Relaxed structures from a DFT study of the aqueous oxidation of the Si-H bond of SiH3-H by H2SO5; 3 further explicit waters, its parts already together, one-step oxidation

They can include metastable forms and fragments. Learned potentials proposed many of the starting structures.

The reactants' complex (12 H, 8 O, 1 S and 1 Si atoms, singlet), relaxed in B3LYP-D4 in a continuum of water:
22
pbc="F F F"
Si -2.668 0.684 1.139
H -2.363 2.122 1.328
O 1.255 1.433 1.271
O 0.386 1.4 0.125
S 1.238 1.678 -1.275
O 2.289 0.657 -1.302
O 1.748 3.025 -1.202
O 0.162 1.45 -2.224
O 1.068 -1.267 1.741
O -0.737 -1.311 -2.1
O 1.396 -1.77 -0.784
H -2.601 0.333 -0.3
H -1.706 -0.145 1.904
H -4.04 0.41 1.638
H 1.228 -1.686 0.215
H -0.593 -0.354 -2.26
H 0.182 -1.448 2.1
H 1.273 0.47 1.518
H -1.552 -1.356 -1.573
H 1.69 -1.706 2.344
H 1.861 -0.911 -1.031
H 0.483 -1.707 -1.271

The products' complex (12 H, 8 O, 1 S and 1 Si atoms, singlet), relaxed in B3LYP-D4 in a continuum of water:
22
pbc="F F F"
Si -2.519 -1.757 -0.101
H 3.189 1.276 1.224
O 2.984 0.78 0.416
O -0.902 -1.249 0.031
S -0.041 -1.234 1.405
O 1.333 -1.366 0.944
O -0.329 0.06 2.015
O -0.531 -2.363 2.174
O 1.247 1.905 -1.096
O 0.324 -0.171 -2.303
O -0.628 2.391 0.577
H -3.314 -1.099 0.956
H -2.909 -1.302 -1.449
H -2.58 -3.227 0.017
H 2.448 0.006 0.707
H -0.048 -0.665 -1.544
H 0.473 2.155 -0.464
H 1.987 1.526 -0.49
H 1.018 -0.743 -2.668
H 0.91 1.103 -1.64
H -0.602 1.566 1.116
H -1.51 2.408 0.172
